First-principles data

MgZnO2 (Pmc21) with Ce on 12.5% of the Mg sites (2.6×10²¹ cm⁻³), ordered alloy, periodic array of neutral dopants, at the undoped r2SCAN lattice, no spin-orbit coupling; HSE06 on r2SCAN geometries (remark: this method missed its lab check; the Fermi level is uncertain); Fermi level above the valence band edge 5.263 eV; rise of the absorption edge 1.447 eV
cubic BN (F-43m) with Sn/(Sn+B) = 6.25% (5.3×10²¹ cm⁻³), without spin-orbit coupling, periodic arrangement of neutral dopant atoms, undoped bulk r2SCAN cell dimensions; r²SCAN (remark: the same calculation in HSE06 missed its lab check; the Fermi level is uncertain); Fermi level above the valence band edge 5.620 eV
bulk BP (F-43m) in which C substitutes for 3.12% of the B (N_C = 1.3×10²¹ cm⁻³), without spin-orbit coupling, periodic arrangement of neutral dopant atoms, undoped bulk r2SCAN cell dimensions; HSE06 on r2SCAN geometries (remark: this method missed its lab check; the Fermi level is uncertain); Fermi level above the valence band edge 2.118 eV
P-doped Si₃Ge (P-4m2, 1.04% of Si sites substituted, 3.8×10²⁰ cm⁻³), ordered alloy, periodic array of neutral dopants, site next to 4 Si, undoped r2SCAN lattice, site symmetry -42m, no SOC; LAK on r2SCAN geometries (remark: the same calculation in HSE06 missed its lab check; another form is close in energy, and other methods may prefer it; the sampled k-points may miss some valleys); Fermi level above the valence band edge 1.195 eV; optical effective mass of the electrons 0.437 m_e; unscreened plasma energy 1.09 eV